Computed values

According to PET-MAD-S 1.6 (machine-learned potential), ordered Ti2Mo0.5W0.5C2 in Pm, monoclinic (-1.5% biaxial strain in the (001) plane) (remark: without LO-TO splitting) has a top optical phonon of 687 cm-1.

At the DFT-PBEsol level, Cs2SeCl4Br2 in I4/mmm, tetragonal (+3% biaxial strain in the (001) plane) (remark: without LO-TO splitting) shows a top optical phonon of 260 cm-1.

According to DFT-r2SCAN, Mg2LaTaO6 in C2/m (remark: without LO-TO splitting) has a top optical phonon of 810 cm-1.

At the DFT-HSE06 level, SnCs2Cl5I in I4mm, tetragonal (remark: without LO-TO splitting) shows a top optical phonon of 299 cm-1.